Computed values

Crystal & Symmetry & Case & Functional & Remark & Result & experimental value \\
\hline
monoclinic Co3Pt2Cu & C2/m, #12 & -0.75% biaxial strain in the (001) plane & EAM (force field) & - & energy difference ΔE with respect to the unstrained lattice 0.784 meV/atom; mean biaxial stress (tension positive) -1.407 GPa & - \\
tetragonal MnCu4Al5 & P4/mmm, #123 & -1.5% biaxial strain in the (100) plane & DFT-r2SCAN & - & total magnetic moment per atom 0.23 Bohr magnetons per atom & - \\
B20 RuGe & P2_13, #198 & +1.5% uniaxial strain along [001] & PET-OMat-S (machine-learned potential) & - & energy difference ΔE with respect to the unstrained lattice 1.297 meV/atom; uniaxial tensile stress (negative in compression) 1.815 GPa & - \\
orthorhombic In3Al4As6Sb & Imm2, #44 & - & DFT-PBEsol & - & volume per atom 25.9 Å3/atom & - \\
C4H10Cl2N6O4Zn & P21/c & at 2 GPa & DFT-r2SCAN & - & longest center-to-vertex distance in the H coordination polyhedron 1.023 Å & - \\
BP & P63/mmc & +1.5% biaxial strain in the (0001) plane & rev-vdW-DF2 & - & effective mass of electrons 0.55 m_0 & unstrained BP (zincblende, F-43m): electron mass 0.67 m_e (300 K) \\
trigonal Pb2MnZnO2SeS & P3m1, #156 & - & DFT-r2SCAN & - & volume per atom 20.6 Å3/atom & - \\
orthorhombic ZrNbTi2Si4 & Pmmm, #47 & - & r²SCAN+rVV10 & doubtful: it includes the strain energy of another functional's geometry & heat of formation -0.49 eV atom⁻¹ & - \\
tetragonal Ti3Mo5 & P4/mmm, #123 & +1.2% biaxial strain in the (110) plane & DFT-PBEsol & - & volume per atom 15.5 Å3/atom & - \\
tetragonal Ni2AgPb & P4/mmm, #123 & - & EAM (force field) & doubtful: it relaxed to a cell whose proportions differ from the given one's by over 8% & G_Hill 24.41 GPa; VRH Young's modulus 67.95 GPa; maximum phonon frequency at Γ (simulation cell) 174.8 cm-1; energy relative to the I4/mmm phase 1.24 meV/atom; Poisson's ratio (Hill) 0.392; longitudinal wave speed c_L in a polycrystal 3.646 km/s & - \\
CaSnSeO6 & P312 & - & DFT-PBEsol & - & Debye temperature derived from elastic moduli 471.7 K & - \\
tetragonal Ba2GaO3Br & P4/nmm, #129 & - & DFT-PBEsol & - & orientationally averaged effective hole mass (harmonic average) 1.825 m_0 & - \\
rhombohedral Sn4GeTe5 & R-3m, #166 & - & r²SCAN0 & - & theoretical energy band gap 0.76 eV & - \\
cubic Mn2FeSi & F-43m, #216 & - & WC & doubtful & density of states within about 0.2 eV of the Fermi energy 0.386 states/eV per atom; ⟨v_F⟩ 1.568 10⁵ m/s; spin polarization around the Fermi energy 61.38 %; largest atomic spin magnetic moment 2.203 Bohr magnetons & - \\
tetragonal Hf8Ru3Au & P4/mmm, #123 & - & PET-OMat-S (machine-learned potential) & - & minimum optical phonon frequency ω_min at the Γ point (imaginary modes negative) 30.84 cm-1 & - \\
VMnFeGa & F-43m & +1.2% uniaxial strain along [111] & DFT-PBEsol & - & density of states within about 0.2 eV of the Fermi energy 0.696 states/eV per atom; ⟨v_F⟩ 1.921 10⁵ m/s; spin polarization around the Fermi energy -81.85 %; largest atomic spin magnetic moment 0.823 Bohr magnetons; magnetocrystalline anisotropy energy (MAE, easy axis positive) 0.002 meV/atom; MAE density (easy axis if positive) 0.029 MJ/m³ & - \\